We ran r²SCAN+SOC on the (110) surface of Sc3Zn2Ga [P4/mmm] (4.7 Å film) and found that its WF is 3.80 eV.
We ran HSE on tetragonal Cr₄Al₁₃Si₄ [I4̄m2] and found that its near-Fermi-level density of states (DOS, window half-width ≈ 0.4 eV) is 0.186 states/eV per atom, its degree of spin polarisation around E_F is 6.39 % and its maximum spin magnetic moment on a single atom is 0.824 μB.